DFT results

[GGA-PBEsol] Pd6SbTe2 (I4mm), at 5 GPa: electronic density of states near the Fermi level (within about 0.2 eV) = 0.597 states/eV per atom
[r2SCAN meta-GGA] Hf2ZrCo (Cmc21), -0.8% uniaxial strain along [100]: electronic density of states near the Fermi level (within about 0.2 eV) = 1.167 states/eV per atom, E(ε) − E(0) = 0.311 meV/atom, uniaxial stress (tension positive) = -0.904 GPa
[mBEEF] SeO2Br2 (P4/mmm): electronic density of states near the Fermi level (within about 0.2 eV) = 0.572 states/eV per atom
[MVS] CoCu (P-3m1): electronic density of states near the Fermi level (within about 0.2 eV) = 0.626 states/eV per atom, spin polarization near the Fermi level = -58.46 %, maximum local spin moment = 1.862 Bohr magnetons
[r2SCAN meta-GGA] Sc5Co (C2/m), +0.5% biaxial strain in the (001) plane: electronic density of states near the Fermi level (within about 0.2 eV) = 1.204 states/eV per atom, E(ε) − E(0) = 0.339 meV/atom, average in-plane stress (tensile positive) = 0.650 GPa
[MS2] Ba2CaNAs (P4/mmm), on the lattice of Sr2CaNAs: electronic density of states near the Fermi level (within about 0.2 eV) = 0.189 states/eV per atom
[HSE06 hybrid DFT] Ti4IrNi3 (R-3m): electronic density of states near the Fermi level (within about 0.2 eV) = 0.829 states/eV per atom
[r2SCAN meta-GGA] Cd2LaRh (Cmcm), +1% uniaxial strain along [010]: electronic density of states near the Fermi level (within about 0.2 eV) = 0.528 states/eV per atom, E(ε) − E(0) = 0.653 meV/atom, uniaxial stress (tension positive) = 1.086 GPa
[BLYP] AgTlO2 (R-3m): electronic density of states near the Fermi level (within about 0.2 eV) = 0.337 states/eV per atom, ⟨vF⟩ = 1.981 10⁵ m/s, isotropic shear modulus μ (Hill approximation) = 17.09 GPa, VRH Young's modulus = 47.54 GPa, second-order elastic constant C11 = 91.13 GPa, second-order elastic constant C12 = 48.63 GPa
[r2SCAN meta-GGA] MnFe2Co4Pt2 (P3m1), +2% biaxial strain in the (0001) plane: electronic density of states near the Fermi level (within about 0.2 eV) = 0.729 states/eV per atom, spin polarization near the Fermi level = -55.47 %, maximum local spin moment = 3.349 Bohr magnetons
[HSE06 hybrid DFT] Ta4AlW5 (P4/mmm), +1.2% biaxial strain in the (100) plane: electronic density of states near the Fermi level (within about 0.2 eV) = 0.579 states/eV per atom, E(ε) − E(0) = 4.884 meV/atom, average in-plane stress (tensile positive) = 3.721 GPa
[HSE06 hybrid DFT] YNi2Mg3 (P6/mmm): electronic density of states near the Fermi level (within about 0.2 eV) = 0.478 states/eV per atom
[optB88-vdW] YCuSi (P4/nmm), at 1.5 GPa: electronic density of states near the Fermi level (within about 0.2 eV) = 0.357 states/eV per atom
[GGA-PBEsol] CuZnO2 (Pmmn): electronic density of states near the Fermi level (within about 0.2 eV) = 0.719 states/eV per atom
[rev-vdW-DF2] CoGeO2 (Cm) (remark: not the ground state): electronic density of states near the Fermi level (within about 0.2 eV) = 0.298 states/eV per atom, maximum local spin moment = 0.886 Bohr magnetons
[GGA-PBEsol] ScHf2TaC4 (P2/m): electronic density of states near the Fermi level (within about 0.2 eV) = 0.155 states/eV per atom
[HSE06 hybrid DFT] La2PtAs2 (P63/mmc), +1.5% biaxial strain in the (0001) plane: electronic density of states near the Fermi level (within about 0.2 eV) = 0.057 states/eV per atom
[GGA-PBEsol] ScZrN2 (P4/mmm): electronic density of states near the Fermi level (within about 0.2 eV) = 0.219 states/eV per atom, ⟨vF⟩ = 8.827 10⁵ m/s
[r2SCAN meta-GGA] Ni7Ge (P-6m2), +2.4% biaxial strain in the (0001) plane: electronic density of states near the Fermi level (within about 0.2 eV) = 1.286 states/eV per atom, spin polarization near the Fermi level = -69.41 %, maximum local spin moment = 0.810 Bohr magnetons
[mBEEF] Mo2Au (I4/mmm), at 15 GPa: electronic density of states near the Fermi level (within about 0.2 eV) = 0.621 states/eV per atom, ⟨vF⟩ = 6.138 10⁵ m/s
[r2SCAN+SOC] Sc5Ag4Al (P4/mmm), +1.5% biaxial strain in the (100) plane, other dimensions held: electronic density of states near the Fermi level (within about 0.2 eV) = 0.667 states/eV per atom
[MS-B86bl] TiAgGa (P63/mmc): electronic density of states near the Fermi level (within about 0.2 eV) = 0.848 states/eV per atom
[r2SCAN meta-GGA] TiCo5 (Cm) (remark: doubtful): electronic density of states near the Fermi level (within about 0.2 eV) = 0.903 states/eV per atom, spin polarization near the Fermi level = -44.34 %, maximum local spin moment = 1.649 Bohr magnetons
[TPSS] Sn6GeSi3 (R3m), -1.5% biaxial strain in the (0001) plane (remark: doubtful: the k-mesh, or the interpolation on it, may be too coarse): electronic density of states near the Fermi level (within about 0.2 eV) = 0.139 states/eV per atom